DFT results

[optB88-vdW//r2SCAN+rVV10] OH-terminated a-WO3 (4.1 OH/nm²) as a model for tungsten native oxide, reaction O-H* + MoCl5 → O-MoCl4* + HCl at a full inhibitor layer of (dimethylamino)trimethylsilane (bound by SiMe3(NMe2) + H* → SiC3H9* + C2H7N; 2.7 per nm²), A = 1.46 nm² per cell (remark: not checked against measurements; a product has no bond to the surface, and might desorb; a surface atom is drawn up, over an unknown barrier; may be too low, as electrons probably enter the slab's coarsely sampled conduction band; one patch of a glass that a learned potential made): overall energy change of reaction from isolated reactants to isolated products = -0.29 eV
[RPBE//rev-vdW-DF2] the reaction Ru(cyclo[C(CHCH3)CHCHCHCH])(EtCp)* → Ru(EtCp)* + cyclo[C(CHCH3)CHCHCHCH]* on Al-terminated RuAl(100) (remark: this method puts whole depositions too far uphill; a bond is so stretched that an adsorbate may be little more than its pieces): energy of reaction with all species adsorbed separately = -1.49 eV
[rev-vdW-DF2] the reaction WBr2* → WBr* + Br* on W(110) (remark: this method puts whole depositions too far uphill): energy of reaction with all species adsorbed separately = 0.02 eV
[r2SCAN+rVV10//rev-vdW-DF2] the reaction CH2CN* → CH2* + CN* on Si-terminated TaSi2(10-12) (remark: not checked against measurements; the surface itself rearranges): energy of reaction with all species adsorbed separately = -0.07 eV
[r2SCAN+rVV10//rev-vdW-DF2] reaction Ti(N(CH3)2)2Cl2* + H* → Ti(N(CH3)2)2Cl* + HCl* on Al-terminated γ-TiAl(110) (remark: this method puts whole depositions too far uphill; the slab's lower magnetic state isn't used): energy of reaction with all species adsorbed separately = 2.04 eV
[RPBE//rev-vdW-DF2] surface reaction RhO(acac)(ads) → Rh(acac)(ads) + O(ads) on Rh(211), acac: acetylacetonate (remark: this method puts whole depositions too far uphill): energy of reaction with all species adsorbed separately = -0.20 eV
[rev-vdW-DF2//r2SCAN+rVV10] amorphous HfO2 surface with an OH density of 6.7 nm⁻², reaction O-H* + Hf(NEtMe)4 → O-Hf(NEtMe)3* + HNEtMe (Hf(NEtMe)4 = tetrakis(ethylmethylamido)hafnium) at a full inhibitor layer of butanethiol (bound by BuSH + OH* → C4H9S* + H2O; 3.3 per nm²), A = 1.19 nm² per cell (remark: not checked against measurements; a surface atom is drawn up, over an unknown barrier; one patch of a glass that a learned potential made; the separated products may be too high): overall energy change of reaction from isolated reactants to isolated products = -0.22 eV
[optB88-vdW//rev-vdW-DF2] the reaction Ni(tmeda)Cl* + AlH(CH3)2Cl* → NiH(tmeda)Cl* + Al(CH3)2Cl* on Al/Ni-terminated NiAl(110), tmeda: tetramethylethylenediamine (remark: this method puts whole depositions too far uphill): energy of reaction with all species adsorbed separately = -0.71 eV
[r2SCAN+rVV10] amorphous SiO2 with 4.1 OH per nm², reaction O-H* + MoCl5 → O-MoCl4* + HCl at a full inhibitor layer of butyl(dimethylamino)dimethylsilane (bound by SiMe2(nBu)(NMe2) + H* → SiC6H15* + C2H7N; 2.1 per nm²), 1.45 nm² cell (remark: not checked against measurements; one patch of a glass that a learned potential made; the slab has a lower form): E(adsorbed products) − E(separated reactants) = 0.50 eV, overall energy change of reaction from isolated reactants to isolated products = 0.33 eV
[rev-vdW-DF2//r2SCAN+rVV10] hydroxylated m-ZrO2(-111) surface (4.5 bridging OH/nm²), reaction [C4H10O3P]H* + MoCl5 → [C4H10O3P]MoCl4* + HCl at a full inhibitor layer of butylphosphonic acid (bound by BuPO3H2 + OH* → PC4H10O3* + H2O; 4.5 per nm²), less one molecule per cell,, A = 1.33 nm² per cell (remark: not checked against measurements; a chelated product may be lower; the reference layer relaxed to a lower form; the separated products may be too high): overall energy change of reaction from isolated reactants to isolated products = 0.05 eV
[r2SCAN+rVV10//rev-vdW-DF2] surface reaction SiHF_ads → SiH_ads + F_ads on single-crystal Mo(321) (remark: not checked against measurements): energy of reaction with all species adsorbed separately = -0.61 eV
[r2SCAN+rVV10//rev-vdW-DF2] reaction Ir(EtCp)(CO)* → Ir(CO)* + (EtCp)* on Ir(111) (remark: this method puts whole depositions too far uphill): energy of reaction with all species adsorbed separately = 0.29 eV
[PBE0-D3(BJ) on r2SCAN+rVV10 geometries] methyl-terminated OSG (SiCOH) with Me/Si ≈ 0.67 (Si27C18O45H54 cell), reaction Si-O + HBr → Si-Br + H-O of one molecule with one Si-O bond, min. found across such bonds (remark: the same calculation in r2SCAN+rVV10 missed its lab check on reaction energies; the glass is a bond-switching model): overall reaction energy from the free gas molecule and guest-free glass to the product (negative if downhill) = -0.27 eV
[r2SCAN+rVV10//rev-vdW-DF2] decomposition of SiBrCl2* into SiBrCl* and Cl* over Si/Ti-terminated TiSi2(131) in the C54 phase (lattice constants ordered a < b < c) (remark: not checked against measurements): energy of reaction with all species adsorbed separately = -1.36 eV
[optB88-vdW//r2SCAN+rVV10] clean ruthenium (0001) surface, reaction Hf(MeCp)2Me(OMe) → C14H19HfO* + H* (by C-H scission; Hf(MeCp)2Me(OMe) = methoxo(methyl)bis(methylcyclopentadienyl)hafnium) at a full inhibitor layer of ethanol (bound by EtOH → C2H5O* + ½ H2; 5.7 per nm²), less one molecule per cell,, A = 1.57 nm² per cell (remark: not checked against measurements; the inhibitors move aside, over an unknown barrier): E(adsorbed products) − E(separated reactants) = -0.36 eV
[optB88-vdW//rev-vdW-DF2] reaction Mo(CH3C(CH2)(CH3)N)* → Mo* + CH3C(CH2)(CH3)N* on Si-terminated tetragonal MoSi2(112) (remark: this method puts whole depositions too far uphill; the surface itself rearranges): energy of reaction with all species adsorbed separately = -0.04 eV
[ωB97M-V//r2SCAN+rVV10] β-Si3N4(0001) with 6.0 OH and 6.0 NH per nm², reaction O-H* + Ru(EtCp)2 → O-Ru(EtCp)* + EtCpH (Ru(EtCp)2 = bis(ethylcyclopentadienyl)ruthenium) at a full inhibitor layer of (dimethylamino)trimethylsilane (bound by SiMe3(NMe2) + H* → SiC3H9* + C2H7N; 2.0 per nm²), 1.50 nm² cell (remark: not checked against measurements; the slab has a lower form): E(adsorbed products) − E(separated reactants) = 2.52 eV, overall energy change of reaction from isolated reactants to isolated products = 2.66 eV
[rev-vdW-DF2] the reaction Co(acac)2* + H* → Co(acac)* + Hacac* on Co(0001), Hacac: acetylacetone (enol), acac: acetylacetonate (remark: this method puts whole depositions too far uphill): energy of reaction with all species adsorbed separately = 0.85 eV
[rev-vdW-DF2] surface reaction Ni(CH3CH(CH3)NCHCNCH(CH3)CH3)(ads) → Ni(ads) + CH3CH(CH3)NCHCNCH(CH3)CH3(ads) on NiSi2(111) (Si termination) (remark: this method puts whole depositions too far uphill): energy of reaction with all species adsorbed separately = -0.27 eV
[rev-vdW-DF2] CH3CH(CH2)NCHCNCCH2* → CH3CH(CH2)NCHCNC* + CH2* on Ni-terminated δ-Ni2Si(100) (b < a < c) (remark: not checked against measurements): energy of reaction with all species adsorbed separately = 0.44 eV
[rev-vdW-DF2//r2SCAN+rVV10] amorphous Ta2O5 surface with an OH density of 4.7 nm⁻², reaction [C2H3O2]* + HfCl4 → Cl* + [C2H3O2]HfCl3* at a full inhibitor layer of acetic acid (bound by AcOH + OH* → C2H3O2* + H2O; 3.9 per nm²), less one molecule per cell,, A = 1.27 nm² per cell (remark: not checked against measurements; in the adsorbed product the ligand only bridges to the surface; one patch of a glass that a learned potential made; the slab has a lower form): E(adsorbed products) − E(separated reactants) = -1.71 eV
[RPBE//rev-vdW-DF2] reaction SiIN(CH3)2* → SiN(CH3)2* + I* on Si-terminated ZrSi2(021) (axes c < a < b) (remark: not checked against measurements): energy of reaction with all species adsorbed separately = -0.97 eV
[rev-vdW-DF2//r2SCAN+rVV10] amorphous Al2O3 with 7.2 OH per nm², reaction MoCl5 → MoCl4* + Cl* at a full inhibitor layer of ethanol (bound by EtOH + OH* → C2H5O* + H2O; 5.4 per nm²), less one molecule per cell,, 1.11 nm² cell (remark: not checked against measurements; a surface atom is drawn up, over an unknown barrier; one patch of a glass that a learned potential made; the slab has a lower form): E(adsorbed products) − E(separated reactants) = 0.05 eV
[optB88-vdW//r2SCAN+rVV10] Si(100)-2×1:H, with a single H on every dimer atom, reaction RuCpEt(CO)2 → Ru(C5H5)(CO)2* + Et* (opening one of the surface's Si-Si bonds; RuCpEt(CO)2 = dicarbonyl(cyclopentadienyl)(ethyl)ruthenium), A = 1.18 nm² per cell (remark: not checked against measurements): E(adsorbed products) − E(separated reactants) = -1.44 eV
[r2SCAN+rVV10//rev-vdW-DF2] reaction NbCp(CO)4* → Nb(CO)4* + (Cp)* on Si-terminated NbSi2(10-12) (remark: this method puts whole depositions too far uphill; the surface itself rearranges): energy of reaction with all species adsorbed separately = -0.63 eV
[RPBE//rev-vdW-DF2] the reaction Ru(cyclo[CCHCHCHCH])* → Ru* + cyclo[CCHCHCHCH]* on Ru/Si-terminated CsCl-type RuSi(110) (remark: this method puts whole depositions too far uphill): energy of reaction with all species adsorbed separately = 1.38 eV
[optB88-vdW//rev-vdW-DF2] the reaction CH2NH* → CHNH* + H* on N/Ti-terminated TiN(100) (remark: not checked against measurements): energy of reaction with all species adsorbed separately = 0.62 eV
[HSE06-D3(BJ)//r2SCAN+rVV10] otherwise clean Si(111)-(2×2) with adatoms, reaction CH3* + H* → CH4(g) (recombinative desorption) at an adatom and the nearest rest atom (Si-CH3 and Ge-H), A = 1.54 nm² per surface cell (remark: not checked against measurements): E_rxn to fully separated products = 1.20 eV, pre-desorption reaction energy (to adsorbed products) = 1.07 eV, desorption energy E_des (gaseous product) = 0.12 eV
[RPBE//rev-vdW-DF2] N loss from adsorbed MoN(PF3)2 to give Mo(PF3)2* and N* on β-Mo2N(001) with Mo/N termination (remark: this method puts whole depositions too far uphill): energy of reaction with all species adsorbed separately = -0.12 eV
[r2SCAN+rVV10//rev-vdW-DF2] CHCHCHCHC* + O* -> CHCCHCHC* + OH* on Ni (111) (remark: not checked against measurements): energy of reaction with all species adsorbed separately = -0.05 eV
[optB88-vdW//r2SCAN+rVV10] clean copper (111) surface, reaction Hf(MeCp)2Me(OMe) → Hf(MeCp)2(OMe)* + Me* (Hf(MeCp)2Me(OMe) = methoxo(methyl)bis(methylcyclopentadienyl)hafnium), A = 1.48 nm² per cell (remark: not checked against measurements): E(adsorbed products) − E(separated reactants) = -0.75 eV
[optB88-vdW//rev-vdW-DF2] the reaction CH3N(CH)CH3* → CH3N(C)CH3* + H* on Al/Rh-terminated RhAl(110) (remark: not checked against measurements): energy of reaction with all species adsorbed separately = -0.34 eV